crystal & system & functional & remark & nearest-neighbour C–Si distance, charge state +2 [Å] \\
\hline
beta-MoSi$_{2}$ & C interstitial defect & r²SCAN & this charge state isn't settled & 1.75 \\